First-principles data

Formula; Space group; Case; Theory; Remark; Result; experimental value
CoPdNi2(11-20) surface; P3m1; 3.9 Å slab; r²SCAN; -; "DOS near EF (about ±0.2 eV) 0.827 states/eV per atom; spin polarization near EF -59.76 %; largest single-site spin moment (m_max) 2.226 Bohr magnetons"; -
ordered In0.5Ga0.5P0.25As0.75; Fmm2; neutral In-site vacancy (V_In), 32-atom supercell, referenced to the pure elements; LDA; doubtful: it includes the strain energy of another functional's geometry; defect formation enthalpy ΔHf 3.52 eV; -
CsGaH4(100) surface; Pnma; 9.9 Å slab; HSE06; doubtful: the cells may differ in a second way, such as a distortion that only some of them made, so their differences needn't come from the stated change; calculated band gap Eg 5.79 eV; -
Sc8AsP5S2; Immm; -; r²SCAN; -; "DOS near EF (about ±0.4 eV) 0.241 states/eV per atom; alloy formation enthalpy from the Cmmm parent compounds Sc4As3S and Sc4P3S 4.623 meV atom⁻¹"; -
ordered Ga0.8Al0.2As0.8Sb0.2; R3m; neutral Al-on-Ga antisite (Al_Ga) (site 4 of 4), 30-atom supercell, referenced to the pure elements; r²SCAN; -; defect formation enthalpy ΔHf -0.34 eV; -
LiC2O2; C2/m; C-site P (P_C) (site 2 of 2), 1 in every 20 substituted; PBEsol; -; substitution energy 0.79 eV; -
Pt2AuZn3; P4/mmm; -; PBEsol; without LO-TO splitting; highest Γ-point phonon frequency 213 1/cm; -
Li3Ba2TaN4; C2/c; -; r²SCAN; -; calculated band gap Eg 2.82 eV; -
Cd3HgBeSTe4; Pm; -; HSE06; -; calculated band gap Eg 1.07 eV; -
Hf2PSe(11-20) surface; R3m; 5.4 Å slab; vdW-DF3-opt2; -; DOS near EF (about ±0.2 eV) 0.505 states/eV per atom; -
Sr2FeTaO6; Fm-3m; O-site P (P_O), 1 in every 24 substituted; r²SCAN; not the ground state; "avg. dopant–NN distance (2 neighbors) 2.247 Å; change in cell volume per atom 3.643 %"; -
Pd5Se(010) surface; C2/m; 8.7 Å slab; r²SCAN+D3(BJ); -; calculated band gap Eg 0.00 eV; -
CuZn15; P-6m2; Zn-site Ga (Ga_Zn) (site 1 of 5), 1 in every 45 substituted; HSE06; doubtful: it includes the strain energy of another functional's geometry; substitution energy 0.31 eV; -
Sn2Si4C3Ge3; P1; neutral Si-on-Sn antisite (Si_Sn) (next to 1 C), 24-atom supercell, referenced to the pure elements; optB88-vdW; doubtful: it includes the strain energy of another functional's geometry; defect formation enthalpy ΔHf -0.95 eV; -
ZnN2F2; C2/m; Zn-site Ga (Ga_Zn), 1 in every 7 substituted; r²SCAN+D3(BJ)-ATM; doubtful: the cell isn't fully relaxed; substitution energy 1.78 eV; -
HfSnS2Te2; P2/m; sheet, 1 layer; rev-vdW-DF2; -; cleavage energy 0.29 J/m^2; -
SrGe2; R-3m; (11-20) surface, 6.2 Å film; r²SCAN; -; surface formation energy 0.63 J/m^2; -
Ti2Nb2C3(001) surface; C2/m; 10.5 Å slab; r²SCAN+SOC; -; work function φ 3.40 eV; -
HfPdNi(110) surface; I4mm; 11.6 Å slab; r²SCAN; -; work function φ 4.17 eV; -
BaZnIn4; P21/m; Rb substituting for Ba, 1 in 4; PBEsol; -; "cell length a 4.658 Å; unit-cell parameter b 7.532 Å; c lattice constant 9.229 Å; avg. dopant–NN distance (15 neighbors) 3.631 Å; change in cell volume per atom 0.296 %"; -
Hf3PtSe8; C2/m; -; PET-OMAD-S+D3(BJ) (machine-learned potential); -; ΔEf -1.02 eV atom⁻¹; -
U2Pd2Sn(100) surface; P4/mbm; 3.7 Å slab; r²SCAN; -; work function φ 3.63 eV; -
MoNi3(10-10) surface; P6_3/mmc; 13.0 Å slab; SevenNet-l3i5 (machine-learned potential); -; surface formation energy 2.22 J/m^2; -
Fe2B(100) surface; I4/mcm; 7.5 Å slab; PBEsol; -; net spin moment 1.26 μ_B/atom; -
ordered Hf0.5Zr0.5As0.5P0.5; P-3m1; Hf-site Y (Y_Hf), 1 in every 8 substituted; PET-OMAD-S (machine-learned potential); -; substitution energy -0.35 eV; -
RbMgSbBr6; P312; -; PBEsol; -; bulk modulus B0 13 GPa; -
CdF2(110) surface; P4_2/mnm; 18.1 Å slab; PBEsol; -; ionization potential (IP) 7.97 eV; CdF2 (Fm-3m): ionisation energy = 11.7 eV (photoemission threshold, UPS)
FrRbK2Br3Cl; Pm; -; PBEsol; -; "mean electronic dielectric constant ε∞ 2.623; direction-averaged n(0) 1.619"; -
ZnB2C8N8; -; two-dimensional crystal; HSEsol; -; "calculated widest band gap in the vicinity of the Fermi level 6.858 eV; calculated E_LUMO − E_HOMO 6.858 eV"; -
HfTi2SiO8(010) surface; Imm2; 9.7 Å slab; TM; doubtful: it includes the strain energy of another functional's geometry; surface formation energy 1.19 J/m^2; -
CsMg4Bi3; P4/mmm; -; LDA; -; "calculated widest band gap in the vicinity of the Fermi level 0.571 eV; calculated E_LUMO − E_HOMO 0.571 eV"; -
NbWCo10Pt2Al2; Imm2; -; PBEsol; -; mean atomic volume 11.9 A^3/atom; -